r2SCAN+rVV10 run on CeCaRb2S4 (space group #10) finished: average electron effective mass = 33.00 m_e